{"formula": "Co3La2Si", "sg": "R-3m", "xc": "r2SCAN", "unscreened Drude plasma energy [eV]": 3.95, "smallest principal Drude plasma energy ħω_p [eV]": 3.54, "position of the lowest plasmon resonance [eV]": 14.35, "solar absorptance of an opaque sample [%]": 42, "luminous transmittance of a 10 nm thick film [%]": 18, "spectral width of the hyperbolic regime [eV]": 0.00}
{"formula": "W2Ag2O7", "sg": "C2/m", "xc": "HSE06", "theoretical band gap [eV]": 3.22}
{"formula": "ZrTlNaCl6", "sg": "P-31c", "xc": "r2SCAN+rVV10", "electron effective mass in the ab plane [mₑ]": 2.0, "electron effective mass along c [mₑ]": 1.5}
{"formula": "C6H10CuLi2O11", "sg": "P-1", "xc": "r2SCAN+rVV10", "mean atoms-in-molecules (AIM) basin volume for Li [Å³]": 3.1, "mean atoms-in-molecules (AIM) basin volume for Cu [Å³]": 10.3, "mean atoms-in-molecules (AIM) basin volume for H [Å³]": 3.5, "mean atoms-in-molecules (AIM) basin volume for C [Å³]": 6.1, "mean atoms-in-molecules (AIM) basin volume for O [Å³]": 16.1}
{"formula": "Sc6Hf2Zr", "sg": "P-6m2", "xc": "r2SCAN", "Sc spin moment magnitude (with SOC) [μB]": 0.28, "total spin moment (SOC included) [μB per formula unit]": 2.82}
{"formula": "GaHf4C2Se", "sg": "P-6m2", "xc": "r2SCAN", "EFG Vzz (Ga) [×10²¹ V/m²]": -17.3, "asymmetry parameter of the electric field gradient at Ga": 0.00, "unsigned quadrupole coupling constant (QCC) of Ga [MHz]": 71.5, "Ga NQR frequency ν_NQR (highest line) [MHz]": 35.8, "EFG Vzz (C) [×10²¹ V/m²]": 0.26, "asymmetry parameter of the electric field gradient at C": 0.00}
{"formula": "KH3Cl4", "sg": "R-3c", "xc": "r2SCAN", "electron effective mass in the ab plane [mₑ]": 0.43, "electron effective mass along c [mₑ]": 0.58}
{"formula": "AgSn2Sb2", "sg": "C2/m", "xc": "r2SCAN+rVV10", "number of 5s electrons per antimony atom in filled states": 1.7, "DOS-weighted average of E − EF over occupied Sb 5s states [eV]": -9.20, "number of 5p electrons per antimony atom in filled states": 3.5, "DOS-weighted average of E − EF over occupied Sb 5p states [eV]": -2.84}
{"formula": "Y3Ni2Si4", "sg": "C2/m", "xc": "r2SCAN", "colour parameter L*": 73, "a* (CIELAB colour)": 2, "b* coordinate in CIELAB colour space": 2, "CIELAB chroma C*": 3}
{"formula": "TlIBr5", "sg": "P-1", "xc": "r2SCAN+rVV10", "number of 6s electrons per thallium atom in filled states": 1.2, "centre of gravity of the occupied Tl 6s states with respect to the top of the valence band [eV]": -6.03, "number of 6p electrons per thallium atom in filled states": 1.3, "number of 5p electrons per iodine atom in filled states": 4.5, "centre of gravity of the occupied I 5p states with respect to the top of the valence band [eV]": -2.62, "number of 4p electrons per bromine atom in filled states": 5.2}
{"formula": "C13H17N7O", "sg": "P-1", "xc": "r2SCAN+rVV10", "ΔE_hull [meV per atom]": 176, "atomisation energy per atom [eV atom⁻¹]": 4.75, "D_calc [g/cm^3]": 1.43}
{"formula": "Ir2EuSi2", "sg": "I4/mmm", "xc": "r2SCAN", "ratio of absorption cross-section to particle volume for a small sphere suspended in water at wavelengths of 400 to 700 nm [μm²/μm³]": 19, "ratio of absorption cross-section to particle volume for a small sphere suspended in water at wavelengths of 700 to 1350 nm [μm²/μm³]": 6.2}
{"formula": "RaHCl3", "sg": "P21/c", "xc": "r2SCAN+rVV10", "average Bader charge of Ra [e]": 1.66, "average Bader charge of H [e]": 0.41, "average Bader charge of Cl [e]": -0.69}
{"formula": "Ag2Ba8As", "sg": "Cm", "xc": "r2SCAN", "ΔEf [eV atom⁻¹]": -0.34}
{"formula": "C12H11CuIN3S2", "sg": "P-1", "xc": "r2SCAN+rVV10", "11 component of the elastic stiffness tensor in Voigt notation [GPa]": 15.8, "12 component of the elastic stiffness tensor in Voigt notation [GPa]": 6.7, "13 component of the elastic stiffness tensor in Voigt notation [GPa]": 11.4, "22 component of the elastic stiffness tensor in Voigt notation [GPa]": 15.4, "23 component of the elastic stiffness tensor in Voigt notation [GPa]": 11.1, "33 component of the elastic stiffness tensor in Voigt notation [GPa]": 16.3}
{"formula": "InAuCuNi", "sg": "F-43m", "xc": "r2SCAN", "11 component of the elastic stiffness tensor in Voigt notation [GPa]": 154, "12 component of the elastic stiffness tensor in Voigt notation [GPa]": 146, "44 component of the elastic stiffness tensor in Voigt notation [GPa]": 78.3}
{"formula": "VRbBr5", "sg": "Imm2", "xc": "r2SCAN+U+rVV10", "average volume per atom [Å3/atom]": 39.7}
{"formula": "Y10PtIn3", "sg": "P63/mmc", "xc": "r2SCAN", "minimum yttrium–platinum bond distance d_min [Å]": 2.82, "minimum yttrium–indium bond distance d_min [Å]": 3.18}
{"formula": "Fr3PaS4", "sg": "Cmmm", "xc": "r2SCAN+rVV10", "conduction-band density-of-states effective mass [mₑ]": 9.0, "electron effective density of states (Nc) at 300 K [cm^-3]": 6.7e+20, "E_CB2 − E_CB1 [eV]": 0.00, "hole eff. mass [mₑ]": 1.1, "effective hole mass for density of states calculations [mₑ]": 1.1, "effective valence band density of states (300 K) [cm^-3]": 3.1e+19}
{"formula": "Ag2PdLa8", "sg": "C2/m", "xc": "r2SCAN", "46 component of the elastic stiffness tensor in Voigt notation [GPa]": 1.7}
{"formula": "Bi4ScY2La", "sg": "P2/m", "xc": "r2SCAN+rVV10", "interband imaginary permittivity ε″ at 0.5 eV": 3.8, "interband imaginary permittivity ε″ at 0.75 eV": 2.9, "interband imaginary permittivity ε″ at 1 eV": 16, "interband imaginary permittivity ε″ at 1.25 eV": 16, "interband imaginary permittivity ε″ at 1.5 eV": 15, "interband imaginary permittivity ε″ at 2 eV": 14}
{"formula": "Ag2NiCa8", "sg": "C2/m", "xc": "r2SCAN", "interband imaginary permittivity ε″ at 3 eV": 2.6, "interband imaginary permittivity ε″ at 5 eV": 2.2}
{"formula": "Mg3Sr3Ba2", "sg": "Immm", "xc": "r2SCAN", "(ρλ)_max (worst transport axis) [×10⁻¹⁶ Ω m²]": 59.5, "transport spin polarisation [%]": 12}
{"formula": "Rb2CsGe2Cl7", "sg": "C2/m", "xc": "r2SCAN+rVV10", "EFG Vzz (Cs) [×10²¹ V/m²]": 2.37, "asymmetry parameter of the electric field gradient at Cs": 0.10, "unsigned quadrupole coupling constant (QCC) of Cs [MHz]": 0.197, "Cs NQR frequency ν_NQR (highest line) [MHz]": 0.042, "EFG Vzz (Rb) [×10²¹ V/m²]": -1.86, "asymmetry parameter of the electric field gradient at Rb": 0.04}
{"formula": "cubic antiperovskite K3OBr", "xc": "r2SCAN+rVV10", "bulk modulus B [GPa]": 24}
{"formula": "BiGa4As3", "sg": "Amm2", "xc": "r2SCAN+rVV10", "44 component of the elastic stiffness tensor in Voigt notation [GPa]": 49.6, "55 component of the elastic stiffness tensor in Voigt notation [GPa]": 48.2, "66 component of the elastic stiffness tensor in Voigt notation [GPa]": 27.2}
{"formula": "RbNp3O9", "sg": "Pm", "xc": "r2SCAN", "total spin moment (SOC included) [μB per formula unit]": 1.78}
{"formula": "C12H10ClN3O4", "sg": "P-1", "xc": "r2SCAN+rVV10", "mean atoms-in-molecules (AIM) basin volume for C [Å³]": 9.6, "mean atoms-in-molecules (AIM) basin volume for H [Å³]": 4.7, "mean atoms-in-molecules (AIM) basin volume for O [Å³]": 17.2, "mean atoms-in-molecules (AIM) basin volume for N [Å³]": 11.8, "mean atoms-in-molecules (AIM) basin volume for Cl [Å³]": 26.0}
{"formula": "PbSCl", "sg": "C2/m", "xc": "r2SCAN+rVV10", "ΔEf [eV atom⁻¹]": -0.92}
{"formula": "CsSmSe4", "sg": "P4/nbm", "xc": "r2SCAN+rVV10", "average electron effective mass [mₑ]": 0.49}
{"formula": "CaYIr4", "sg": "F-43m", "xc": "r2SCAN", "11 component of the elastic stiffness tensor in Voigt notation [GPa]": 280, "12 component of the elastic stiffness tensor in Voigt notation [GPa]": 158, "44 component of the elastic stiffness tensor in Voigt notation [GPa]": 89.4}
{"formula": "TiInCoSe3", "sg": "P21/m", "xc": "r2SCAN", "hole effective mass mh* at 3° from the (100) normal [mₑ]": 1.4, "hole effective mass at 3 degrees from the crystallographic c direction [mₑ]": 3.9, "effective mass of holes in the b direction [mₑ]": 5.3}